Computed values

Compound, System, Functional, Remark, Decadic logarithm of the complexation constant at 25 °C
the aqueous equilibrium [Zn(C3H4N2)(H2O)5]²⁺ + C3H4N2 ⇌ [Zn(C3H4N2)2(H2O)4]²⁺ + H2O, "ligand, in any protonation state: pyrazole", PBE0-D3(BJ)/SMD//B3LYP-D4 with 12 explicit outer waters, the same calculation in ωB97M-V/SMD missed its lab check; the method's mean absolute error on like measurements is 2.2 log units, 2.2
[Bi(H₂O)₈]³⁺(aq) + C₃H₃N₂⁻(aq) ⇌ [Bi(C₃H₄N₂)(OH)(H₂O)₄]²⁺(aq) + 3 H₂O, "ligand, in any protonation state: pyrazole", r²SCAN-D4/SMD//B3LYP-D4 with no outer waters, the same calculation in ωB97M-V/SMD missed its lab check; the method's mean absolute error on like measurements is 8.8 log units, 22.7
aqueous-phase ligand substitution step [Fe(NH₂OH)(H₂O)₅]²⁺ + NH₂OH ⇄ [Fe(NH₂OH)₂(H₂O)₄]²⁺ + H₂O, "ligand, in any protonation state: hydroxylamine", LC-ωPBE-D3(BJ)/SMD//B3LYP-D4 with no outer waters, the same calculation in ωB97M-V/SMD missed its lab check; the method's mean absolute error on like measurements is 8.8 log units, 1.0
reaction [Cu(H₂O)₄]⁺ + C₃H₆NO₂⁻ ⇌ [Cu(C₃H₆NO₂)(H₂O)] + 3 H₂O in aqueous solution, "ligand, in any protonation state: L-alaninate", r²SCAN-D4/SMD//B3LYP-D4 with 12 explicit outer waters, the same calculation in ωB97M-V/SMD missed its lab check; the method's mean absolute error on like measurements is 1.9 log units, 7.5